DFT results

With r2SCAN meta-GGA, we obtain for orthorhombic CeCoSi2 (Cmcm, No. 63) a D_calc of 6.38 g cm⁻³, a decomposition energy (negative if stable) of -20 meV atom⁻¹, a cohesion energy of 5.24 eV per atom and a D(E_F) of 0.80 per eV per atom.

With r2SCAN+U+rVV10, we obtain for hausmannite (Mn3O4) a D_calc of 4.85 g cm⁻³ and a decomposition energy (negative if stable) of -55 meV atom⁻¹. When it is measured, the density is 4.84 g/cm³ (tetragonal, 298 K).

Calculations on tetragonal Al2CsI7 (I41, No. 80) with DFT (PBE) yield a D_calc of 2.30 g cm⁻³, a decomposition energy (negative if stable) of 10 meV atom⁻¹ and a cohesion energy of 2.57 eV per atom.

Calculations on tetragonal IrOsSb2Ta2 (I-42d, No. 122) with DFT (PBE) yield a D_calc of 13.52 g cm⁻³, a decomposition energy (negative if stable) of 131 meV atom⁻¹, a cohesion energy of 6.46 eV per atom and a D(E_F) of 0.96 per eV per atom.

With r2SCAN meta-GGA, we obtain for tetragonal LiMnO2 (I41/a, No. 88) a D_calc of 4.29 g cm⁻³, a decomposition energy (negative if stable) of 32 meV atom⁻¹ and a cohesion energy of 4.79 eV per atom. In the lab, LiMnO2 (orthorhombic, Pmmn) shows a density of 4.2 g/cm³.

With r2SCAN meta-GGA, we obtain for Pt2Sb (Cmc21) a D_calc of 15.64 g cm⁻³, a cohesion energy of 4.87 eV per atom and a D(E_F) of 0.23 per eV per atom.

Calculations on ScMnP (Pnma) with r2SCAN meta-GGA yield a D_calc of 4.73 g cm⁻³, a decomposition energy (negative if stable) of 26 meV atom⁻¹, a cohesion energy of 4.65 eV per atom and a D(E_F) of 0.26 per eV per atom.

Calculations on orthorhombic BiLi5MgSn (Pmm2, No. 25) with HSE06 hybrid DFT yield a D_calc of 4.21 g cm⁻³.

Calculations on triclinic H6N2P4S4 (P1, No. 1) with r2SCAN+D4 yield a D_calc of 1.78 g cm⁻³.

With r2SCAN+rVV10, we obtain for hexagonal CdClHO (P63mc, No. 186) a D_calc of 4.65 g cm⁻³, a decomposition energy (negative if stable) of -36 meV atom⁻¹ and a cohesion energy of 3.29 eV per atom.

With r2SCAN meta-GGA, we obtain for tetragonal AuCsF3 (I4/mmm, No. 139) a D_calc of 6.25 g cm⁻³, a decomposition energy (negative if stable) of 40 meV atom⁻¹ and a cohesion energy of 3.26 eV per atom.

Calculations on triclinic F4MnRb (P-1, No. 2) with r2SCAN+U+rVV10 yield a D_calc of 4.14 g cm⁻³ and a decomposition energy (negative if stable) of 61 meV atom⁻¹.

With r2SCAN meta-GGA, we obtain for orthorhombic Cs2O4SiZn (Cmc21, No. 36) a D_calc of 4.75 g cm⁻³, a decomposition energy (negative if stable) of -24 meV atom⁻¹ and a cohesion energy of 4.66 eV per atom.

With r2SCAN meta-GGA, we obtain for monoclinic CuPtS3Sb (P21, No. 4) a D_calc of 6.99 g cm⁻³, a cohesion energy of 3.79 eV per atom and a D(E_F) of 0.054 per eV per atom.

Calculations on tetragonal AlAs2AuCs2 (P42/m, No. 84) with r2SCAN meta-GGA yield a D_calc of 5.36 g cm⁻³, a decomposition energy (negative if stable) of -4 meV atom⁻¹ and a cohesion energy of 3.02 eV per atom.

Calculations on rhombohedral Co9Ga8Sm2 (R-3m, No. 166) with r2SCAN meta-GGA yield a D_calc of 8.50 g cm⁻³, a decomposition energy (negative if stable) of 21 meV atom⁻¹ and a D(E_F) of 0.42 per eV per atom.

With DFT (PBE), we obtain for monoclinic C2N3Th3 (Cm, No. 8) a D_calc of 9.49 g cm⁻³, a decomposition energy (negative if stable) of 106 meV atom⁻¹, a cohesion energy of 7.35 eV per atom and a D(E_F) of 0.18 per eV per atom.

With r2SCAN+rVV10, we obtain for rock salt SeSr a D_calc of 4.55 g cm⁻³, a decomposition energy (negative if stable) of -511 meV atom⁻¹ and a cohesion energy of 4.71 eV per atom. Experiment gives it a density of 4.54 g/cm³ and a cohesive energy of 776 kJ/mol (heats of formation).

Calculations on orthorhombic FeH3Ti (Cmcm, No. 63) with r2SCAN meta-GGA yield a D_calc of 5.11 g cm⁻³, a decomposition energy (negative if stable) of 93 meV atom⁻¹, a cohesion energy of 3.50 eV per atom and a D(E_F) of 0.29 per eV per atom.

Calculations on monoclinic LiO2V (C2/m, No. 12) with r2SCAN+U yield a D_calc of 4.17 g cm⁻³ and a decomposition energy (negative if stable) of -46 meV atom⁻¹. As measured, LiO2V (R-3m) has a density of 4.4 g/cm³.

Calculations on Heusler LiNi2Sn with r2SCAN meta-GGA yield a D_calc of 7.69 g cm⁻³, a decomposition energy (negative if stable) of 20 meV atom⁻¹, a cohesion energy of 3.76 eV per atom and a D(E_F) of 0.57 per eV per atom.

With r2SCAN+rVV10, we obtain for CsFeSbBr6 (P-1) a D_calc of 4.29 g cm⁻³, a decomposition energy (negative if stable) of 47 meV atom⁻¹ and a cohesion energy of 2.92 eV per atom.

Calculations on hexagonal Er3ReSi2 (P63/mcm, No. 193) with r2SCAN meta-GGA yield a D_calc of 8.93 g cm⁻³ and a D(E_F) of 0.469 per eV per atom.

Calculations on orthorhombic Li2S3Si (Cmc21, No. 36) with r2SCAN+rVV10 yield a D_calc of 1.98 g cm⁻³ and a cohesion energy of 4.09 eV per atom. Experiment gives it a density of 1.97 g/cm³ (equilibrium orthorhombic, calculated from lattice parameters).